Calculated properties

With PBEsol, we obtain for trigonal CrMoN2 in P3m1, No. 156 an a-axis lattice constant of 2.760 angstrom, a c lattice constant of 10.76 angstrom, a crystallographic density Dx of 8.229 g cm⁻³, a mean NN distance of 2.066 angstrom, a distance from molybdenum to the closest atom in its first coordination shell of 2.110 angstrom and a maximum first-shell Mo–neighbour separation r_max of 2.188 angstrom. With r²SCAN, we obtain for cubic Tl2SiF6 in Fm-3m, No. 225 an a-axis lattice constant of 8.442 angstrom, a crystallographic density Dx of 6.082 g cm⁻³ and a mean NN distance of 1.991 angstrom. Experimentally, it has a = 8.6 Å (J1_1 (K2PtCl6 type), diffraction) and a density of 5.72 g/cm³. Calculations on InSbSeTe2 in R3m (+0.75% uniaxial strain along [1-100]) with PBE+D3(BJ) yield an a-axis lattice constant of 4.207 angstrom, a c lattice constant of 28.49 angstrom, a crystallographic density Dx of 6.541 g cm⁻³, a mean NN distance of 2.900 angstrom, a distance from indium to the closest atom in its first coordination shell of 2.754 angstrom and a maximum first-shell In–neighbour separation r_max of 3.085 angstrom. With PBE, we obtain for orthorhombic Er3Co2Si3 in Cmcm, No. 63 an a-axis lattice constant of 4.078 angstrom, a unit-cell parameter b of 10.30 angstrom and a c lattice constant of 13.49 angstrom. With PBEsol, we obtain for Sr in Fm-3m an a-axis lattice constant of 5.911 angstrom, a crystallographic density Dx of 2.818 g cm⁻³, a mean NN distance of 4.180 angstrom and a minimum distance from Sr to any other atom of 4.180 angstrom. Measurements on it find a = 6.087 Å (293 K) and a density of 2.54 g/cm³ (given as specific gravity). Calculations on orthorhombic CuCrSbO4 in Imma, No. 74 with PBE+U yield an a-axis lattice constant of 6.090 angstrom, a unit-cell parameter b of 6.517 angstrom and a c lattice constant of 8.839 angstrom. Calculations on Ti4TeS3 in P-6m2 with r²SCAN yield an a-axis lattice constant of 3.369 angstrom, a c lattice constant of 13.30 angstrom, a crystallographic density Dx of 5.272 g cm⁻³, a mean NN distance of 2.520 angstrom, a distance from titanium to the closest atom in its first coordination shell of 2.473 angstrom and a maximum first-shell Ti–neighbour separation r_max of 2.774 angstrom. With PBEsol, we obtain for rhombohedral Zr2CN in R-3m, No. 166 an a-axis lattice constant of 3.264 angstrom, a c lattice constant of 15.99 angstrom, a crystallographic density Dx of 7.037 g cm⁻³, a mean NN distance of 2.306 angstrom, a distance from zirconium to the closest atom in its first coordination shell of 2.303 angstrom and a maximum first-shell Zr–neighbour separation r_max of 2.314 angstrom.